First-principles data

Task: estimate the HISS result for an interfacial Si dangling bond (O₂Si back-bonds) at the Si(110)/SiO2 interface (1.4 Å into the amorphous SiO2 from interface 1) (remark: one site in one model; shallow levels aren't counted).
Answer: stable charge with the Fermi level at the VBM of Si 1 e and stable charge with the Fermi level at the CBM of Si 0.00 e